DFT results

crystal, space group, system, method, remark, result
Al2Pt, "Fm-3m, #225", "Co in solid solution, chemical potentials bounded by the elemental phases or spontaneous vacancy formation, competing compounds not considered", optB86b-vdW on r2SCAN geometries, the same calculation in r2SCAN missed its lab check, "equilibrium activation energy of diffusion by Al vacancies, from its most stable site (Pt-rich) 2.01 eV; equilibrium activation energy of diffusion by Al vacancies, from its most stable site (Al-rich) 5.98 eV"
bare (10-10) face of AlN, -, "surface N atom (bonded to 3 Al, and to Ta of the adsorbate; 0.1 Å above the adsorbate-free surface's top heavy atom; one of 2 alike) beside intact adsorbed TaCl5, at a coverage of 1.08/nm²", PBEsol ΔSCF on r2SCAN+rVV10 geometries, "its lab check passed, but had no case like this; partly dissociated, with a bond stretched by over 18%; at best metastable, as a reacted form is lower", "core-level N 1s binding energy (from the vacuum level of the adsorbate-free surface, calibrated to one measured line) 401.88 eV; core-level N 1s binding-energy shift (relative to the substrate's own line) 0.53 eV"
hydroxylated hexagonal La2O3(0001) (10.0 OH nm⁻²), -, "reaction O-H* + O-Zr(NMe2)3* → (O)2Zr(NMe2)2* + HNMe2 (later ligand exchange; following O-H* + Zr(NMe2)4 → O-Zr(NMe2)3* + HNMe2; the grafted Zr is bonded to one O and two OH of the surface), 1.20 nm² slab cell", r2SCAN+rVV10, -, H-N distance at the transition state (a bond that the reaction forms) 1.40 Å; O-H distance at the transition state (a bond that the reaction breaks) 1.14 Å; Zr-N distance at the transition state (a bond that the reaction breaks) 2.43 Å; lower bound on the transition state's imaginary frequency 622 cm-1
HfO2, Pca21, "Y on Hf's site next to interstitial H, charge -1, spin 1/2, about C1 symmetry, nucleus: O with 2 Hf at 2.01 to 2.04 Å and 1 Y at 2.29 Å, 2.37 Å from the atom with the most spin", hybrid DFT (HSE06), this charge is never the stable one; the electron may be partly the host's own, net p spin on the atom (in its PAW sphere) 0.030 electrons
"adsorbed AlHI2 → adsorbed AlHI + adsorbed I on η2-CuAl(001) with Al/Cu termination, lattice axes labelled so that b < c < a", -, -, optB88-vdW//rev-vdW-DF2, this method puts whole depositions too far uphill, reaction energy (each species adsorbed separately) -0.15 eV
non-crystalline Ga-Zn oxide of metal composition Ga:Zn = 1:1, -, "O atom (neighbours Ga at 1.83 Å (which has 4 O), Ga at 1.87 Å (4 O), Zn at 1.93 Å (3 O); 2.88 Å from the defect) at an O vacancy holding two H (charge 0; as two H on metals; the missing O was bonded to 2 Ga and 1 Zn; nearest metals Ga at 1.8 Å, Ga at 2.1 Å, Zn at 2.1 Å, Ga at 3.5 Å and Zn at 3.7 Å)", HSE06 ΔSCF on r2SCAN geometries, not checked against measurements; a learned potential made the glass, core-level O 1s binding-energy shift (relative to its element's mean in the defect-free film) 0.47 eV
amorphous SiO2 with 4.1 F per nm², -, "etch step (*O)2SiF2 + HCl(g) → (*O)SiClF2 + *OH (HCl breaking the Si-O back bond; once the site has reacted with 1 HF), at the Si that starts bonded to F at 1.56, F at 1.57, O at 1.60 and O at 1.60 Å, whose 1.60 Å bond breaks, 1.45 nm² cell", transition-state theory on r2SCAN+rVV10, "this method missed its lab check on barriers; one patch of a glass that a learned potential made; one site of one small amorphous model; the surface is metastable, as it has a lower form", "log10 of the rate of crossing the barrier in s⁻¹ (from the gas at 1 Torr, per free site, 25 °C) -16.1; log10 of the rate of crossing the barrier in s⁻¹ (from the gas at 1 Torr, per free site, 250 °C) -8.3; log10 of the rate of crossing the barrier in s⁻¹ (from the gas at 1 Torr, per free site, 600 °C) -4.1; log10 of the rate constant of crossing the barrier in s⁻¹ (from the adsorbed state, 25 °C) -10.9; log10 of the rate constant of crossing the barrier in s⁻¹ (from the adsorbed state, 250 °C) -1.6"
the reaction CH2CO* → CHCO* + H* on Cu(111), -, -, r2SCAN+rVV10//rev-vdW-DF2, the same calculation in rev-vdW-DF2 missed its lab check, activation barrier from the adsorbed reactant 0.86 eV; energy of the transition state relative to the gas-phase reactant 0.31 eV